- LiAsSe2 (space group P1, no. 1): r²SCAN + SOC valence spin splitting 56 meV, valence spin splitting coefficient α 0.44 eV Å, conduction spin splitting 44 meV
- Na3B5O8S (space group P2_1/c, no. 14): r²SCAN + SOC valence spin splitting 0.00 meV, valence spin splitting coefficient α 0.00 eV Å, conduction spin splitting 0.00 meV, conduction spin splitting coefficient α 0.00 eV Å
- C12H19BiCl2N2 (space group P-1, no. 2): r²SCAN + SOC valence spin splitting 0.00 meV, valence spin splitting coefficient α 0.00 eV Å, conduction spin splitting 0.00 meV, conduction spin splitting coefficient α 0.00 eV Å
- Cs2AgYI6 (space group Fm-3m): r²SCAN + SOC valence spin splitting 0.00 meV, valence spin splitting coefficient α 0.00 eV Å, conduction spin splitting 0.00 meV, conduction spin splitting coefficient α 0.00 eV Å
- NaNpTe2O8 (space group P-1, no. 2): r²SCAN + SOC valence spin splitting 0.00 meV, valence spin splitting coefficient α 0.00 eV Å, conduction spin splitting 0.00 meV, conduction spin splitting coefficient α 0.00 eV Å
- Cu2CdGeTe2Se2 (space group C2, no. 5): r²SCAN + SOC valence spin splitting 49 meV, valence spin splitting coefficient α 2.0 eV Å, conduction spin splitting 37 meV, conduction spin splitting coefficient α 2.1 eV Å
- InBrCl2 (space group P-1, no. 2): r²SCAN + SOC valence spin splitting 0.00 meV, valence spin splitting coefficient α 0.00 eV Å, conduction spin splitting 0.00 meV, conduction spin splitting coefficient α 0.00 eV Å
- SrCaTi2Ge2O10 (space group P2_1, no. 4): r²SCAN + SOC valence spin splitting 2 meV, conduction spin splitting 0.00 meV